DFT results

Q: What does HSE06-D3(BJ)//r2SCAN+rVV10 give for the reaction Ru(EtCp)2 → Ru(EtCp)* + EtCp* (Ru(EtCp)2 = bis(ethylcyclopentadienyl)ruthenium) on hydroxylated hexagonal La2O3(0001) (10.0 OH/nm²) (1.20 nm² of surface per supercell) (remark: r2SCAN+rVV10 missed its lab check on barriers; crowded by its periodic images; the saddle covers only part of the step; the slab has a lower form; the surface has many forms, and lower ones may exist)?
A: The activation barrier (from the adsorbed state) is 3.00 eV and the transition-state energy (relative to the separated reactants) is 1.75 eV.

Task: estimate the r2SCAN+rVV10 result for the reaction O-H* + Al(iBu)3 → O-Al(iBu)2* + isobutane (Al(iBu)3 = triisobutylaluminium) at a full inhibitor layer of (dimethylamino)trimethylsilane (bound by SiMe3(NMe2) + H* → SiC3H9* + C2H7N; 0.7 per nm²) on amorphous SiO2 with a methylated surface, used as a model of SiOCH, having 2.8 Si-CH3 and 1.4 OH per square nanometer (1.45 nm² of surface per supercell) (remark: one patch of a glass that a learned potential made; the slab may have a lower form).
Answer: Bader charge of the reacting O atom at the transition state -1.59 e, Bader charge of the reacting H atom at the transition state 0.52 e, Bader charge of the reacting Al atom at the transition state 2.39 e and Bader charge of the reacting C atom at the transition state -0.66 e

Task: estimate the r2SCAN+rVV10 result for H2O adsorbed on a full inhibitor layer of aniline (bound by aniline → C6H6N* + ½ H2; 2.7 per nm²) on bare W(110) (1.48 nm² cell).
Answer: shortest distance from the molecule's H to the surface's W 2.83 Å and net Bader charge of the adsorbed molecule -0.08 e

Task: estimate the transition-state theory on rev-vdW-DF2//r2SCAN+rVV10 result for the reaction Co(CO)3(NO) → O* + C3CoNO3* at a full inhibitor layer of butanethiol (bound by BuSH → C4H9S* + ½ H2; 5.6 per nm²) on TiN (100), bare (1.78 nm² supercell, gas pressure 10 Pa) (remark: not checked against measurements; a higher saddle may lie on the way; an unconfirmed saddle; its electronic state is in doubt; the inhibitors move aside, over an unknown barrier; the reference layer relaxed to a lower form; with estimated vibrations).
Answer: Arrhenius activation energy of the reaction from the adsorbed state (250 °C) 2.84 eV and log10 of the rate constant of the reaction from the adsorbed state in s⁻¹ (250 °C) -16.8

Q: What does transition-state theory on optB88-vdW//r2SCAN+rVV10 give for the reaction [C4H9S]* + MoO2Cl2 → Cl* + [C4H9S]MoO2Cl at a full inhibitor layer of butanethiol (bound by BuSH → C4H9S* + ½ H2; 5.0 per nm²), less one molecule per cell, on (110) face of molybdenum with a half monolayer of atomic oxygen adsorbed in threefold hollow positions (2×1 periodicity) (1.82 nm² supercell, gas pressure 10 Pa) (remark: not checked against measurements; from a constrained structure, not a true saddle; the products lie above the transition state; the reference layer relaxed to a lower form; the separated products may be too high; the top may be a constrained point on the way into the layer; with estimated vibrations)?
A: The log10 of the net rate per site in s⁻¹, ignoring competing reactions (250 °C) is -3.8, the log10 of the net rate per site in s⁻¹, ignoring competing reactions (400 °C) is -1.7 and the log10 of the net rate per site in s⁻¹, ignoring competing reactions (550 °C) is -0.3.

Q: What does transition-state theory on optB88-vdW//r2SCAN+rVV10 give for the reaction [C4H7O]* + MoO2Cl2 → Cl* + [C4H7O]MoO2Cl* at a full inhibitor layer of butanal (bound by butanal → C4H7O* + ½ H2; 3.8 per nm²) on bare Ru(0001) (1.57 nm² cell, gas at 10 Pa) (remark: not checked against measurements; from a constrained structure, not a true saddle; the product can fall back, so it assumes a further step that takes 1 s; with estimated vibrations)?
A: The log10 of the net rate per site in s⁻¹, ignoring competing reactions (250 °C) is 3.7, the log10 of the net rate per site in s⁻¹, ignoring competing reactions (400 °C) is 0.2 and the log10 of the net rate per site in s⁻¹, ignoring competing reactions (550 °C) is -2.3.

Q: What does transition-state theory on optB88-vdW//r2SCAN+rVV10 give for the reaction Ru(EtCp)2 → Ru(EtCp)* + EtCp* (Ru(EtCp)2 = bis(ethylcyclopentadienyl)ruthenium) at a full inhibitor layer of 1,2,4-triazole (bound by triazole → C2H2N3* + ½ H2; 5.4 per nm²) on bare Cu(111) (1.48 nm² cell, gas at 10 Pa) (remark: not checked against measurements; a lower path may exist; from a constrained structure, not a true saddle; the inhibitors move aside, over an unknown barrier; with estimated vibrations)?
A: The log10 of the rate constant of the reaction from the adsorbed state in s⁻¹ (250 °C) is -42.3.

Task: estimate the r2SCAN+rVV10 result for tetrakis(ethylmethylamido)hafnium adsorbed on pristine NiSi(010) in the Pnma setting, where b is the smallest lattice parameter (2.26 nm² of surface per supercell) (remark: the slab has a lower form).
Answer: change in the cell's dipole moment on adsorption (positive if its positive end points outward) 1.70 e Å, change in work function on adsorption -1.36 eV, zero-point correction to the adsorption energy 0.21 eV and harmonic entropy of adsorption (250 °C, 1 bar) -330 J/(mol K)

Task: estimate the RPBE//r2SCAN+rVV10 result for the reaction Mo(PhEt)2 → C16H19Mo* + H* (by C-H scission, on the surface's metal atoms; Mo(PhEt)2 = bis(ethylbenzene)molybdenum) on bare cubic TaN(100), distorted (1.54 nm² cell) (remark: r2SCAN+rVV10 missed its lab check on barriers; a higher saddle may lie on the way; a structure isn't fully relaxed; its electronic state is in doubt; the ideal slab's distortion is peculiar to this cell).
Answer: transition-state energy (relative to the separated reactants) 1.92 eV

Q: What does rev-vdW-DF2//r2SCAN+rVV10 give for the reaction Ru(C6H6)(chd·H)* + H2 → RuH(C6H6)* + chd·H2 on amorphous Al2O3 with 7.2 OH per nm², carrying the product of O-H* + Ru(C6H6)(chd) → O-Ru(C6H6)(chd·H)* (1.11 nm² cell) (remark: not checked against measurements; a higher saddle may lie on the way; a lower path may exist; one patch of a glass that a learned potential made; the slab has a lower form)?
A: The activation barrier (from the adsorbed state) is 0.74 eV and the transition-state energy (relative to the separated reactants) is 0.63 eV.

Q: What does rev-vdW-DF2//r2SCAN+rVV10 give for the reaction [C6H5N]H* + ZnEt2 → [C6H5N]ZnEt* + C2H6 (ZnEt2 = diethylzinc) at a full inhibitor layer of aniline (bound by aniline + OH* → C6H6N* + H2O; 4.2 per nm²) on amorphous HfO2 with 6.7 OH per nm² (1.19 nm² cell) (remark: not checked against measurements; one patch of a glass that a learned potential made)?
A: The transition-state energy (relative to the separated reactants) is 1.25 eV, the activation barrier (from the adsorbed state) is 1.71 eV, the reaction energy (from the separated reactants to the adsorbed products) is -0.23 eV and the reaction energy (from the separated reactants to the separated products) is -0.22 eV.

Q: What does ωB97M-V//r2SCAN+rVV10 give for the reaction [C8H17O3P]H* + Hf(NMe2)4 → [C8H17O3P]Hf(NMe2)3* + HNMe2 (Hf(NMe2)4 = tetrakis(dimethylamido)hafnium) at a full inhibitor layer of octylphosphonic acid (bound by OctPO3H2 + NH2* → PC8H18O3* + NH3; 4.3 per nm²) on NH2/NH-terminated amorphous Si3N4 (4.3 NH2/nm², 4.3 NH/nm²) (1.16 nm² of surface per supercell) (remark: not checked against measurements; from a constrained structure, not a true saddle; its edge-sharing tetrahedra may be unusually reactive; one patch of a glass that a learned potential made; the slab has a lower form)?
A: The transition-state energy (relative to the separated reactants) is 2.96 eV and the activation barrier (from the adsorbed state) is 3.69 eV.

Task: estimate the optB88-vdW//r2SCAN+rVV10 result for the reaction O-[C6H11]* + HfCl4 → O-HfCl3* + [C6H11]Cl at a full inhibitor layer of 3-hexyne (bound by hexyne + H* → C6H11*; 2.7 per nm²), less one molecule per cell, on native oxide of tungsten, modeled as amorphous WO3 with 4.1 OH per nm² (1.46 nm² of surface per supercell) (remark: not checked against measurements; from a constrained structure, not a true saddle; its electronic state is in doubt; one patch of a glass that a learned potential made; other bonds change too).
Answer: transition-state energy (relative to the separated reactants) 1.67 eV and activation barrier (from the adsorbed state) 2.75 eV

Task: estimate the r2SCAN+rVV10 result for an inhibitor layer of aniline (bound by aniline + OH* → C6H6N* + H2O) on GaN(0001) with a mixed 3:1 OH:H2O termination, one group on every top Ga atom (1.05 nm² of surface per supercell) (remark: this method missed its lab check on layers' densities and losses; sensitive to the site; some protons have moved; the slab has a lower form; this layer may not form).
Answer: saturation coverage (until sites run out or further molecules gain over 0.5 eV less than the first) 2.9 molecules per nm²

Task: estimate the transition-state theory on r2SCAN+rVV10 (no better than guessing on published processes) result for the initial uptake of tricarbonyl(2,3-dimethylbutadiene)ruthenium with no inhibitor on TiN(111), with a full layer of F in the places of the next N versus methylated amorphous SiO2 (a model of SiOCH), with 2.8 Si-CH3 and 1.4 OH per nm² (10 Pa precursor partial pressure) (remark: this method missed its lab check on sticking probabilities; first steps on ideal surfaces, not a film's selectivity; one patch of a glass that a learned potential made; the slab may have a lower form; this approach missed its lab check on selectivity; uptake on F-covered TiN may be too high; uptake on SiOCH may be too low).
Answer: log10 of the uptake rate on F-covered TiN over that on SiOCH (150 °C) -5.7

Task: estimate the transition-state theory on rev-vdW-DF2//r2SCAN+rVV10 result for bis(ethylcyclopentadienyl)ruthenium adsorbed on a full inhibitor layer of butylphosphonic acid (bound by BuPO3H2 → PC4H10O3* + H*; 2.8 per nm²) on wurtzite-structure (B4) CoO(0001) with 5.7 bridging OH per nm², standing in for the native oxide of cobalt (1.40 nm² supercell, gas pressure 10 Pa) (remark: not checked against measurements; this method nearly closes the oxide's gap; with estimated vibrations).
Answer: log10 of the equilibrium fractional coverage by the intact molecule, ignoring reactions (250 °C) -6.8

Task: estimate the optB88-vdW//r2SCAN+rVV10 result for H2 adsorbed on hydroxylated monoclinic ZrO2(-111), with 4.5 bridging OH per nm², carrying the product of O-H* + Ru(EtCp)(dmpd) → O-Ru(EtCp)* + Hdmpd (1.33 nm² of surface per supercell) (remark: not checked against measurements; includes a rearrangement of the surface).
Answer: molecular adsorption energy (negative if bound) -0.05 eV

Q: What does transition-state theory on HSE06-D3(BJ)//r2SCAN+rVV10 give for the reaction N-H* + Hf(NEtMe)4 → N-Hf(NEtMe)3* + HNEtMe (Hf(NEtMe)4 = tetrakis(ethylmethylamido)hafnium) on Si(100)-(2×1) surface with one NH2 and one H per dimer and all NH2 groups aligned on one side of the row (1.18 nm² supercell, gas pressure 10 Pa) (remark: r2SCAN+rVV10 missed its lab check on sticking probabilities; crowded by its periodic images)?
A: The log10 of the net rate per site in s⁻¹, ignoring competing reactions (150 °C) is 3.5, the log10 of the net rate per site in s⁻¹, ignoring competing reactions (250 °C) is 2.0, the log10 of the net rate per site in s⁻¹, ignoring competing reactions (350 °C) is 0.8 and the log10 of the net rate per site in s⁻¹, ignoring competing reactions (450 °C) is 0.0.

Q: What does transition-state theory on r2SCAN+rVV10 give for the reaction Si-H* + Ru(EtCp)2 → Si-Ru(EtCp)* + EtCpH (Ru(EtCp)2 = bis(ethylcyclopentadienyl)ruthenium) on dimerized (100) face of Si0.5Ge0.5 (2×1 reconstruction, every dimer atom singly H-terminated) (1.22 nm² supercell, gas pressure 10 Pa) (remark: this method missed its lab check on sticking probabilities; a lower path may exist; one random arrangement of the alloy; with estimated vibrations)?
A: The log10 of the prefactor of the reaction from the adsorbed state in s⁻¹ (250 °C) is 12.7 and the log10 of the rate constant of the reaction from the adsorbed state in s⁻¹ (250 °C) is -3.0.

Q: What does HSE06-D3(BJ)//r2SCAN+rVV10 give for the reaction MoCl5 → MoCl4* + Cl* at a full inhibitor layer of acetic acid (bound by AcOH + OH* → C2H3O2* + H2O; 4.1 per nm²), less one molecule per cell, on amorphous MoO3 with 4.1 OH per nm² (a model of molybdenum's native oxide) (1.46 nm² cell) (remark: not checked against measurements; a product has no bond to the surface, and might desorb; a structure isn't fully relaxed; its electronic state is in doubt; may be too low, as electrons probably enter the slab's coarsely sampled conduction band; one patch of a glass that a learned potential made; the reference layer relaxed to a lower form)?
A: The reaction energy (from the separated reactants to the adsorbed products) is -1.23 eV.

Task: estimate the transition-state theory on rev-vdW-DF2//r2SCAN+rVV10 result for the reaction C4H12NSi* + H2O → C4H13NSi + OH* at a full inhibitor layer of bis(dimethylamino)dimethylsilane (bound by SiMe2(NMe2)2 → SiC4H12N* + C2H6N*; 1.3 per nm²) on bare C54-TiSi2(001) (1.57 nm² cell, gas at 10 Pa) (remark: r2SCAN+rVV10 missed its lab check on layers' densities and losses; the slab has a lower form).
Answer: Arrhenius activation energy of the reaction from the adsorbed state (250 °C) 0.40 eV, log10 of the rate constant of the reaction from the adsorbed state in s⁻¹ (250 °C) 8.7, log10 of the reverse rate constant in s⁻¹ (250 °C) 3.2, Arrhenius activation energy of desorption of the gaseous product (250 °C) 1.05 eV, log10 of the rate constant of desorption of the gaseous product in s⁻¹ (250 °C) 9.2 and log10 of the reaction probability per collision (250 °C) -1.6

Q: What does transition-state theory on rev-vdW-DF2//r2SCAN+rVV10 give for tricarbonyl(trimethylenemethane)ruthenium adsorbed on a full inhibitor layer of aniline (bound by aniline → C6H6N* + ½ H2; 3.0 per nm²), less one molecule per cell, on bare Rh(111) (0.99 nm² cell) (remark: not checked against measurements; its electronic state is in doubt; r2SCAN+rVV10's magnetism here may be an artefact; with estimated vibrations)?
A: The Arrhenius activation energy of molecular desorption (250 °C) is 0.53 eV, the log10 of the rate constant of molecular desorption in s⁻¹ (150 °C) is 11.2 and the log10 of the rate constant of molecular desorption in s⁻¹ (250 °C) is 12.5.

Task: estimate the optB88-vdW//r2SCAN+rVV10 result for the reaction [C4H9S]* + Ru(EtCp)2 → EtCp* + [C4H9S]Ru(EtCp) (Ru(EtCp)2 = bis(ethylcyclopentadienyl)ruthenium) at a full inhibitor layer of butanethiol (bound by BuSH + OH* → C4H9S* + H2O; 3.8 per nm²), less one molecule per cell, on amorphous-like RuO2 layer on Ru(0001) with 3.8 surface OH per nm² (modelling Ru's native oxide) (1.57 nm² of surface per supercell) (remark: not checked against measurements; from a constrained structure, not a true saddle; its electronic state is in doubt; one patch of a glass that a learned potential made; the reference layer relaxed to a lower form).
Answer: transition-state energy (relative to the separated reactants) 1.70 eV and activation barrier (from the adsorbed state) 2.85 eV

Task: estimate the transition-state theory on optB88-vdW//r2SCAN+rVV10 result for the reaction MoCl5 → MoCl4* + Cl* at a full inhibitor layer of pyridine (bound by pyridine → C5H4N* + ½ H2; 4.2 per nm²), less one molecule per cell, on bare Pt(111) (1.67 nm² cell, gas at 10 Pa) (remark: not checked against measurements; an unconfirmed saddle; the inhibitors move aside, over an unknown barrier; with estimated vibrations).
Answer: Arrhenius activation energy of the reaction from the adsorbed state (400 °C) 0.09 eV, log10 of the rate constant of the reaction from the adsorbed state in s⁻¹ (400 °C) 12.5 and log10 of the forward rate per site in s⁻¹, ignoring the reverse reaction (400 °C) 4.1